First-principles data

[HSE06+D3(BJ)] Sc2S2Se [R-3m]: calculated smallest direct gap = 3.273 eV
[PET-OMat-S+D3(BJ) (machine-learned potential)] Ga3Al3P4N2 [P3m1], -3.6% biaxial strain in the (11-20) plane, other dimensions held: energy relative to the unstrained cell = 37.17 meV/atom, mean in-plane stress, positive in tension = -10.66 GPa
[PET-OMat-S (machine-learned potential)] Ga7P4Sb3 [R3m], -0.75% biaxial strain in the (11-20) plane: volume = 24.4 Å³ per atom
[PBEsol] ordered Sc0.6Ga0.4N [I-4m2]: volume = 13.0 Å³ per atom